Simulation summary

Task: estimate the HSE03 result for an iridium dopant on a vanadium site (12-fold site) in V3B2 [P4/mbm] (1 out of 18).
Answer: average DOS within approximately ±0.4 eV of the Fermi level 0.330 states/eV per atom

Q: What does GGA-PBEsol give for a sulfur dopant on a phosphorus site (site 2 of 3) in In6P5As [P-4m2] (1 out of 10)?
A: The theoretical energy of the lowest unoccupied state relative to the highest occupied state is 0.000 eV.

Task: estimate the GGA-PBEsol result for the (001) surface plane of AgGaOS [P21/c] (5.8 Å thick layer).
Answer: CBM depth below vacuum 4.2 eV

Task: estimate the r²SCAN result for a neutral Mg vacancy (site 1 of 2) in Mg2PtGaO6 [R3] (40-atom cell, from the pure elements).
Answer: ΔE_f 8.5 eV